Simulation summary

Within r²SCAN, tetragonal Mn3Pt12In (P4/mmm) is found to have a number of electrons in occupied 3d states per Mn atom of 5.5, an occupied Mn 3d band centre relative to E_F of -2.86 eV, a number of electrons in occupied 5d states per Pt atom of 9.0, an occupied Pt 5d band centre relative to E_F of -3.39 eV, a number of electrons in occupied 5s states per In atom of 1.2 and an occupied In 5s band centre relative to E_F of -6.57 eV.